According to harmonic transition-state theory on optB88-vdW//rev-vdW-DF2, the reaction RhCl(PF3)2* + B* → Rh(PF3)2* + BCl* on Rh(211) (remark: the same calculation in rev-vdW-DF2 missed its lab check on barriers; the barrier may be far too high, as the path may not begin at the reactant's lowest pose; the path may not begin at the reactant's pose) has a log10 of the reverse reaction rate per site in s⁻¹ at unit coverages and 300 °C of -0.1.

According to harmonic transition-state theory on rev-vdW-DF2, the dissociation of CH₃Br* into CH₃* and Br* on Si-terminated hexagonal MoSi₂(101̄1) (remark: this method missed its lab check on barriers; the surface itself rearranges) has a log10 of the reverse reaction rate per site in s⁻¹ at unit coverages and 300 °C of -9.4.

At the harmonic transition-state theory on RPBE//rev-vdW-DF2 level, the reaction Al(CH3CH(CH2)CH3)3* + CoCl2* → Al(CH3CH(CH2)CH3)3Cl* + CoCl* on Al/Co-terminated CoAl(110) (remark: the program warned about an electronic state; may include the slab's own magnetism; only an estimate, as no saddle converged) shows a log10 of the reverse reaction rate per site in s⁻¹ at unit coverages and 300 °C of 6.9.

At the harmonic transition-state theory on optB88-vdW//rev-vdW-DF2 level, the reaction CCCC* → 2 C2* on Al/Sc-terminated Al3Sc(111) (remark: the same calculation in rev-vdW-DF2 missed its lab check on barriers; the surface itself rearranges) shows a log10 of the reverse reaction rate per site in s⁻¹ at unit coverages and 300 °C of -0.4.

At the harmonic transition-state theory on rev-vdW-DF2 level, *MoO(NH)Cl₃ + *H → *MoO(NH)Cl₂ + *HCl over Mo/N-terminated β-phase Mo₂N(001) (remark: this method missed its lab check on barriers; a lower minimum than the products' lies just after the saddle; a much lower path may exist; only an estimate, as no saddle converged) shows a log10 of the reverse reaction rate per site in s⁻¹ at unit coverages and 300 °C of 5.9.

At the harmonic transition-state theory on RPBE//rev-vdW-DF2 level, the reaction of adsorbed NbCl with adsorbed H to give adsorbed Nb and adsorbed HCl on the Si-terminated (101̄2) surface of NbSi₂ (remark: the surface itself rearranges) shows a log10 of the reverse reaction rate per site in s⁻¹ at unit coverages and 300 °C of 9.1.

At the harmonic transition-state theory on RPBE//rev-vdW-DF2 level, the bond-breaking step CH₃OH* → CH₂OH* + H* on fluorine-precovered molybdenum (110), 7.1 F nm⁻² (lateral cell area: 1.12 nm²) (remark: the layer rearranges into a higher form than its reference, and a lower one may exist; the barrier may be too high, as the path starts above the reactants' lowest state) shows a log10 of the reverse reaction rate per site in s⁻¹ at unit coverages and 300 °C of 7.2.

According to harmonic transition-state theory on optB88-vdW//rev-vdW-DF2, the elementary step SiH* → H* + Si* on C54-TiSi₂(111) with Si termination (remark: the same calculation in rev-vdW-DF2 missed its lab check on barriers; the surface itself rearranges) has a log10 of the reverse reaction rate per site in s⁻¹ at unit coverages and 300 °C of 9.5.

At the harmonic transition-state theory on optB88-vdW//rev-vdW-DF2 level, surface decomposition of COH* to CO* + H* on the Si termination of tetragonal-phase WSi₂(112) (remark: the same calculation in rev-vdW-DF2 missed its lab check on barriers; a lower minimum than the products' lies just after the saddle) shows a log10 of the reverse reaction rate per site in s⁻¹ at unit coverages and 300 °C of 1.2.

According to harmonic transition-state theory on RPBE//rev-vdW-DF2, AlH(CH₃)₂* + TiI₄* → AlH(CH₃)₂I* + TiI₃* on Al₃Ti(110) (Al termination) (remark: a bond is so stretched that an adsorbate may be little more than its pieces) has a log10 of the reverse reaction rate per site in s⁻¹ at unit coverages and 300 °C of 8.8.

According to harmonic transition-state theory on r2SCAN+rVV10//rev-vdW-DF2, *RuHCl(CO)₃ + *H → *RuCl(CO)₃ + *H₂ on Ru(0001) (remark: the same calculation in rev-vdW-DF2 missed its lab check on barriers; only an estimate, as no saddle converged) has a log10 of the reverse reaction rate per site in s⁻¹ at unit coverages and 300 °C of 7.4.

At the harmonic transition-state theory on optB88-vdW//rev-vdW-DF2 level, the reaction CH3C* → CH3* + C* on Si-terminated TiSi(210) (axes b < c < a) (remark: the same calculation in rev-vdW-DF2 missed its lab check on barriers; the surface itself rearranges) shows a log10 of the reverse reaction rate per site in s⁻¹ at unit coverages and 300 °C of 3.6.